DFT results

formula & case & functional & remark & result \\
\hline
Cu–Rb pair (neutral atoms, isolated) & state: lowest found, energy reference: free atoms & scalar-relativistic PBE0 & not checked against measurements & interaction energy at a separation of 0.25 Å 10878.2 eV; interaction energy at a separation of 0.3 Å 7105.6 eV; interaction energy at a separation of 0.35 Å 4712.0 eV; interaction energy at a separation of 0.4 Å 3276.1 eV; interaction energy at a separation of 0.45 Å 2353.7 eV; interaction energy at a separation of 0.5 Å 1713.6 eV \\
an isolated pair of neutral Cl and Sc atoms & lowest electronic state found, relative to the separate atoms & scalar-relativistic MP2 & not checked against measurements & interaction energy at a separation of 1 Å 78.11 eV; interaction energy at a separation of 1.1 Å 51.88 eV; interaction energy at a separation of 1.2 Å 35.00 eV; interaction energy at a separation of 1.3 Å 22.14 eV; interaction energy at a separation of 1.4 Å 13.25 eV; interaction energy at a separation of 1.5 Å 7.023 eV \\
an isolated pair of neutral K and Ba atoms & lowest electronic state found, relative to the separate atoms & scalar-relativistic LDA & not checked against measurements & interaction energy at a separation of 0.6 Å 1020.6 eV; interaction energy at a separation of 0.7 Å 616.8 eV; interaction energy at a separation of 0.8 Å 398.2 eV; interaction energy at a separation of 0.9 Å 269.7 eV; interaction energy at a separation of 1 Å 186.9 eV; interaction energy at a separation of 1.1 Å 129.2 eV \\
Al–Pt pair (neutral atoms, isolated) & state: lowest found, energy reference: free atoms & scalar-relativistic PBE0 & not checked against measurements; lacks spin-orbit coupling, which matters here & interaction energy at a separation of 1.5 Å 7.982 eV; interaction energy at a separation of 1.6 Å 3.188 eV; interaction energy at a separation of 1.8 Å -1.833 eV; interaction energy at a separation of 2 Å -3.621 eV \\
Cu–Se pair (neutral atoms, isolated) & state: lowest found, energy reference: free atoms & scalar-relativistic r2SCAN & not checked against measurements & interaction energy at a separation of 2 Å -2.806 eV \\
Ne–Si pair (neutral atoms, isolated) & state: lowest found, energy reference: free atoms & scalar-relativistic PBE0 & not checked against measurements & interaction energy at a separation of 2.4 Å 0.117 eV; interaction energy at a separation of 2.6 Å 0.044 eV; interaction energy at a separation of 2.8 Å 0.011 eV \\
P–Sb pair (neutral atoms, isolated) & state: lowest found, energy reference: free atoms & scalar-relativistic LDA & not checked against measurements & interaction energy at a separation of 0.7 Å 501.8 eV; interaction energy at a separation of 0.8 Å 303.5 eV; interaction energy at a separation of 0.9 Å 189.1 eV; interaction energy at a separation of 1 Å 121.9 eV; interaction energy at a separation of 1.1 Å 80.36 eV; interaction energy at a separation of 1.2 Å 53.20 eV \\
N–Cl pair (neutral atoms, isolated) & state: lowest found, energy reference: free atoms & scalar-relativistic CCSD(T) & not checked against measurements & interaction energy at a separation of 0.1 Å 8948.8 eV; interaction energy at a separation of 0.125 Å 6293.5 eV; interaction energy at a separation of 0.15 Å 4662.2 eV; interaction energy at a separation of 0.2 Å 2805.6 eV; interaction energy at a separation of 0.25 Å 1794.3 eV; interaction energy at a separation of 0.3 Å 1192.1 eV \\